Computed values

* Tl2InI3 in Cmmm, at 3 GPa: WC calculated energy band gap 0.18 eV
* TiO2(B) in C2/m, +1.5% biaxial strain in the (100) plane: GGA-PBEsol CBM effective mass 1.97 m_0 [measured: unstrained TiO2 (anatase, I41/amd): electron mass = 1 m_e (single crystal)]
* H2YGaO4 in Pm, #6, (001) plane strained biaxially by -3%: HSEsol calculated direct band gap 5.094 eV
* lanthanum nickel tin oxide (La2NiSnO6) in P4/mmm, #123: AM05 calculated energy band gap 0.00 eV
* Tl-Bi compound Tl5Bi3 in I4/mcm, #140, +0.75% [100] uniaxial strain: CHGNet 0.3.0 (machine-learned potential) average volume per atom 33.8 Å³ per atom
* cobalt nickel gallium nitride (Co2NiGaN) in P4/mmm, #123: PET-OMat-S (machine-learned potential) (remark: without LO-TO splitting) ω_max(Γ) 594 1/cm
* β-Sn3N4 in P63/m: PET-OMat-S (machine-learned potential) C44 20.34 GPa, Poisson's ratio (Hill) 0.377, calculated Vickers hardness (empirical relation) 4.430 GPa, polycrystalline longitudinal sound velocity 5.105 km/s, shear sound speed (polycrystalline) 2.268 km/s, Debye temperature ΘD from the average sound velocity 295.5 K [measured: Sn3N4 (γ, spinel, Fd-3m): Vickers hardness = 11 GPa]
* YInN2 in P4/nmm: GGA-PBEsol CBM effective mass 0.27 m_0
* Si4Ge3Sn in Pmm2: SevenNet-0 (machine-learned potential) heat of formation 0.02 eV atom⁻¹
* Tl-In-Bi compound TlInBi2 in P4/mmm, #123: GGA-PBE heat of formation 0.02 eV atom⁻¹
* tantalum chromium selenide (Ta3CrSe8), 2D form: GGA-PBE (remark: doubtful: it includes the strain energy of another functional's geometry) heat of formation -0.69 eV atom⁻¹
* HfZr3O8 in P-4m2, +1.5% biaxial strain in the (001) plane, other dimensions held: GGA-PBE (remark: doubtful) hole eff. mass (directional harmonic avg.) 1.470 m_0